Simulation summary

Formula; Case; Functional; Remark; Energy of substitutional W paired with an Ir-site vacancy, relative to the lowest-energy W state there [eV]
diffusion of W along the coincidence interface between Ir(111) and Ti-terminated TiN(111); matched at 16:13 surface cells, rotated by 13.9°, TiN strained by 0.8% and 0.8%; RPBE; "the same calculation in r2SCAN missed its lab check; an idealized interface; metastable, as the host can rebuild around the defect"; 1.17